Computed values

At the DFT (LDA) level, Mg4ZnHgO6 (C2/m) (remark: doubtful: the cell and its end members may not have kept one structure) shows a mixing enthalpy with respect to C2/m Mg5HgO6 and C2/m Zn5HgO6 of -7.808 meV per atom.
According to DFT-HSE06, Mg2Zn3HgO6 (No. 5) (remark: doubtful: the cell and its end members may not have kept one structure) has a mixing enthalpy with respect to C2/m Mg5HgO6 and C2/m Zn5HgO6 of -3.127 meV per atom.